Simulation summary

When alpha-MgCl2 is calculated with DFT (LDA), the elastic stiffness constant C33 is 26.37 GPa, the elastic stiffness constant C44 is 5.93 GPa and the Poisson's ratio (Hill) is 0.267.

We ran DFT (LDA) on CdCl2-type CoCl2 (R-3m) and found that its elastic stiffness constant C33 is 42.08 GPa, its elastic stiffness constant C44 is 8.28 GPa and its Poisson's ratio (Hill) is 0.359.

When LuInGa2O6 (P-3m1) is calculated with DFT-PBE, the elastic stiffness constant C33 is 242.9 GPa, the elastic stiffness constant C44 is 94.36 GPa, the Poisson's ratio (Hill) is 0.307, the aggregate compressional wave velocity V_P is 6.106 km s⁻¹, the aggregate shear-wave velocity V_S is 3.224 km s⁻¹ and the θ_D from the mean sound velocity is 465.2 K.

When Al6PN5 (P31m) is calculated with DFT-PBEsol, the elastic stiffness constant C33 is 316.6 GPa, the elastic stiffness constant C44 is 86.90 GPa, the Poisson's ratio (Hill) is 0.264, the aggregate compressional wave velocity V_P is 9.817 km s⁻¹, the aggregate shear-wave velocity V_S is 5.557 km s⁻¹ and the θ_D from the mean sound velocity is 809.9 K.

We ran DFT-r2SCAN on ordered Ge0.25Si0.75 (P-4m2) and found that its elastic stiffness constant C33 is 158.0 GPa and its elastic stiffness constant C44 is 79.11 GPa.

When LiBeAs (P63/mmc) is calculated with DFT-PBE, the elastic stiffness constant C33 is 44.96 GPa, the elastic stiffness constant C44 is 17.44 GPa, the Poisson's ratio (Hill) is 0.208, the aggregate compressional wave velocity V_P is 5.475 km s⁻¹, the aggregate shear-wave velocity V_S is 3.323 km s⁻¹ and the θ_D from the mean sound velocity is 436.9 K.

When VSiC2 (P3m1) is calculated with DFT-PBE, the elastic stiffness constant C33 is 364.9 GPa, the elastic stiffness constant C44 is 64.32 GPa, the Poisson's ratio (Hill) is 0.301, the aggregate compressional wave velocity V_P is 9.245 km s⁻¹, the aggregate shear-wave velocity V_S is 4.935 km s⁻¹ and the θ_D from the mean sound velocity is 737.3 K.

When CdZnSe2 (P-4m2) is calculated with DFT-PBEsol, the elastic stiffness constant C33 is 78.18 GPa, the elastic stiffness constant C44 is 28.76 GPa, the Poisson's ratio (Hill) is 0.342, the aggregate compressional wave velocity V_P is 3.945 km s⁻¹, the aggregate shear-wave velocity V_S is 1.933 km s⁻¹ and the θ_D from the mean sound velocity is 220.5 K.

We ran DFT-PBEsol on LaAg2Al3 (P6/mmm) and found that its elastic stiffness constant C33 is 181.8 GPa, its elastic stiffness constant C44 is 58.69 GPa, its Poisson's ratio (Hill) is 0.253, its aggregate compressional wave velocity V_P is 5.156 km s⁻¹, its aggregate shear-wave velocity V_S is 2.963 km s⁻¹ and its θ_D from the mean sound velocity is 364.8 K.

When ThCo2H2 (P6/mmm) is calculated with DFT-PBEsol, the elastic stiffness constant C33 is 224.9 GPa, the elastic stiffness constant C44 is 37.99 GPa, the Poisson's ratio (Hill) is 0.388, the aggregate compressional wave velocity V_P is 4.440 km s⁻¹, the aggregate shear-wave velocity V_S is 1.902 km s⁻¹ and the θ_D from the mean sound velocity is 289.6 K.

When Ga2CO (P-6m2) is calculated with DFT-PBEsol, the elastic stiffness constant C33 is 236.3 GPa, the elastic stiffness constant C44 is 101.2 GPa, the Poisson's ratio (Hill) is 0.309, the aggregate compressional wave velocity V_P is 6.439 km s⁻¹, the aggregate shear-wave velocity V_S is 3.385 km s⁻¹ and the θ_D from the mean sound velocity is 495.2 K.

When Janus SnSSe is calculated with rev-vdW-DF2, the elastic stiffness constant C33 is 28.50 GPa and the elastic stiffness constant C44 is 9.74 GPa.